Computed values

H2O adsorbed on Ir(111) precovered with 1.9 (MeCp) per nm², 1.61 nm² cell / rev-vdW-DF2 / O–H bond length in the adsorbate: 0.98 Å